CsRbPdH4 (P-4n2) by SOGGA (remark: doubtful: it includes the strain energy of another functional's geometry) => Cs₂PdH₄–Rb₂PdH₄ mixing energy (P42/mnm endmembers as reference) 5.304 meV per atom